First-principles data

PBE run on In (Pmmn), at 1 GPa finished: volumetric mass density = 7.125 g/cc, nearest-neighbor distance averaged over all atoms = 3.242 Å, shortest interatomic distance involving In = 3.242 Å; vs measured: In (A6, tetragonal, I4/mmm) at ambient pressure: density = 7.28 g/cm³ (x-ray)
PBE run on orthorhombic intermetallic Ru₃PtPdNi (Pmm2) finished: volumetric mass density = 13.21 g/cc, nearest-neighbor distance averaged over all atoms = 2.569 Å, unit-cell edge length a = 2.692 Å, cell parameter along the b axis = 3.858 Å, c-axis lattice parameter = 8.029 Å, average Ru-site bond length (12 nearest neighbors) = 2.699 Å
PBE run on MoWRh3Co3 (P-4m2) finished: volumetric mass density = 12.15 g/cc, nearest-neighbor distance averaged over all atoms = 2.620 Å, unit-cell edge length a = 3.729 Å, c-axis lattice parameter = 7.522 Å, average Mo-site bond length (12 nearest neighbors) = 2.667 Å
PBEsol run on BaTiS3 (Amm2) finished: volumetric mass density = 4.285 g/cc, nearest-neighbor distance averaged over all atoms = 2.516 Å, unit-cell edge length a = 4.756 Å, cell parameter along the b axis = 6.759 Å, c-axis lattice parameter = 6.784 Å, mean first-shell distance at the S site = 2.338 Å
r2SCAN run on monoclinic zirconium tantalum carbide ZrTa₂C₃ (C2/c) finished: volumetric mass density = 11.57 g/cc, nearest-neighbor distance averaged over all atoms = 2.244 Å, unit-cell edge length a = 5.565 Å, cell parameter along the b axis = 9.627 Å, c-axis lattice parameter = 5.558 Å, β (conventional cell) = 109.5 °
PBEsol run on hexagonal intermetallic SnAl (P6₃/mmc) finished: volumetric mass density = 4.281 g/cc, nearest-neighbor distance averaged over all atoms = 2.667 Å, unit-cell edge length a = 4.620 Å, c-axis lattice parameter = 6.116 Å, average Al-site bond length (4 nearest neighbors) = 2.765 Å
PBEsol run on monoclinic ordered In₀.₂₅Ga₀.₅Al₀.₂₅As (Cm) finished: volumetric mass density = 5.010 g/cc, nearest-neighbor distance averaged over all atoms = 2.474 Å, unit-cell edge length a = 15.12 Å, cell parameter along the b axis = 4.072 Å, c-axis lattice parameter = 7.054 Å, β (conventional cell) = 117.5 °
PBEsol run on ferroelectric lithium tantalate (R3c) finished: volumetric mass density = 7.442 g/cc, nearest-neighbor distance averaged over all atoms = 1.945 Å, unit-cell edge length a = 5.144 Å, c-axis lattice parameter = 13.78 Å, shortest interatomic distance involving Ta = 1.922 Å; vs measured: density = 7.45 g/cm³ (3m, single crystal), a = 5.151, c = 13.773 Å (single crystal, 298 K, near-stoichiometric composition)
PBE run on orthorhombic intermetallic W₂PtNi (Pmmm) finished: volumetric mass density = 17.68 g/cc, nearest-neighbor distance averaged over all atoms = 2.628 Å, unit-cell edge length a = 2.699 Å, cell parameter along the b axis = 4.009 Å, c-axis lattice parameter = 5.395 Å, average Pt-site bond length (12 nearest neighbors) = 2.767 Å
rVV10 run on trigonal WSTe (P3m1) finished: volumetric mass density = 8.529 g/cc, nearest-neighbor distance averaged over all atoms = 2.564 Å, unit-cell edge length a = 3.392 Å, c-axis lattice parameter = 6.713 Å, average W-site bond length (3 nearest neighbors) = 2.443 Å
PBE run on triclinic ordered In₀.₆Ga₀.₂Al₀.₂Sb (P1), ordering with P1 symmetry, 47% of pairs unlike finished: volumetric mass density = 5.150 g/cc, nearest-neighbor distance averaged over all atoms = 2.750 Å, unit-cell edge length a = 7.935 Å, cell parameter along the b axis = 9.144 Å, c-axis lattice parameter = 10.22 Å
PBE run on tetragonal ordered Zr₀.₅Hf₀.₅O₂ (P4/mmm) finished: volumetric mass density = 8.322 g/cc, nearest-neighbor distance averaged over all atoms = 2.209 Å, unit-cell edge length a = 3.611 Å, c-axis lattice parameter = 5.107 Å, average Hf-site bond length (8 nearest neighbors) = 2.208 Å
LDA run on CdFeF4 (P4/mmm) finished: volumetric mass density = 6.015 g/cc, nearest-neighbor distance averaged over all atoms = 2.186 Å, unit-cell edge length a = 3.608 Å, c-axis lattice parameter = 5.180 Å, average Fe-site bond length (8 nearest neighbors) = 2.168 Å
PBEsol run on hexagonal ordered ZnS₀.₅Se₀.₅ (P6₃mc) finished: volumetric mass density = 4.836 g/cc, nearest-neighbor distance averaged over all atoms = 2.348 Å, unit-cell edge length a = 3.881 Å, c-axis lattice parameter = 12.73 Å, average Zn-site bond length (4 nearest neighbors) = 2.381 Å
PBE run on tetragonal intermetallic WCu (P4/mmm) (remark: doubtful) finished: volumetric mass density = 14.64 g/cc
PBE run on hexagonal ordered NiSe₀.₅S₀.₅ (P-6m2) finished: volumetric mass density = 6.554 g/cc, nearest-neighbor distance averaged over all atoms = 2.429 Å, unit-cell edge length a = 3.569 Å, c-axis lattice parameter = 5.247 Å, average Ni-site bond length (7 nearest neighbors) = 2.454 Å
rev-vdW-DF2 run on monoclinic ordered W₀.₅Mo₀.₅O₃ (P2₁/m), ordering with P21/m symmetry, 33% of pairs unlike finished: volumetric mass density = 6.124 g/cc, nearest-neighbor distance averaged over all atoms = 1.788 Å, unit-cell edge length a = 3.842 Å, cell parameter along the b axis = 3.739 Å, c-axis lattice parameter = 14.19 Å, β (conventional cell) = 91.68 °
PBE+D3(BJ) run on trigonal ZrSSe (P3m1) finished: volumetric mass density = 4.855 g/cc, nearest-neighbor distance averaged over all atoms = 2.607 Å, unit-cell edge length a = 3.684 Å, c-axis lattice parameter = 29.42 Å, average Zr-site bond length (6 nearest neighbors) = 2.621 Å
PBEsol run on monoclinic ordered CdScAl₀.₅Ga₀.₅O₄ (Pm) finished: volumetric mass density = 5.314 g/cc, nearest-neighbor distance averaged over all atoms = 1.986 Å, unit-cell edge length a = 5.740 Å, cell parameter along the b axis = 3.313 Å, c-axis lattice parameter = 9.068 Å, β (conventional cell) = 102.2 °
PBEsol run on Hf2Zr3N5 (I4/mmm) finished: volumetric mass density = 9.998 g/cc, nearest-neighbor distance averaged over all atoms = 2.252 Å, unit-cell edge length a = 3.203 Å, c-axis lattice parameter = 22.69 Å, average Zr-site bond length (6 nearest neighbors) = 2.272 Å
r2SCAN run on rhombohedral SnGeC₃ (R3m) finished: volumetric mass density = 6.009 g/cc, nearest-neighbor distance averaged over all atoms = 1.914 Å, unit-cell edge length a = 3.289 Å, c-axis lattice parameter = 40.24 Å, average C-site bond length (4 nearest neighbors) = 1.992 Å
PBEsol run on rhombohedral ordered Ge₀.₈Sn₀.₂Se₀.₂Te₀.₈ (R3m) finished: volumetric mass density = 6.323 g/cc, nearest-neighbor distance averaged over all atoms = 2.844 Å, unit-cell edge length a = 4.171 Å, c-axis lattice parameter = 52.23 Å, average Ge-site bond length (6 nearest neighbors) = 2.959 Å
PBE run on orthorhombic nickel cobalt boride NiCoB₂ (Pmn2₁) finished: volumetric mass density = 7.287 g/cc, nearest-neighbor distance averaged over all atoms = 1.955 Å, unit-cell edge length a = 2.987 Å, cell parameter along the b axis = 5.426 Å, c-axis lattice parameter = 3.916 Å, average Ni-site bond length (7 nearest neighbors) = 2.165 Å
LDA run on hexagonal intermetallic CaCdPb (P-62m) finished: volumetric mass density = 7.705 g/cc, nearest-neighbor distance averaged over all atoms = 3.029 Å, unit-cell edge length a = 7.595 Å, c-axis lattice parameter = 4.656 Å, average Pb-site bond length (9 nearest neighbors) = 3.115 Å